Formula, Space group, Functional, Polycrystalline shear modulus in the Voigt-Reuss-Hill approximation [GPa], Hill Young's modulus EH [GPa], Elastic tensor component C11 [GPa], Elastic tensor component C12 [GPa], Elastic tensor component C13 [GPa], Elastic tensor component C33 [GPa]
CdFeC₂O₆, R3̄, PET-OMat-S (machine-learned potential), 37.81, 100.1, 183.8, 84.65, 64.63, 103.6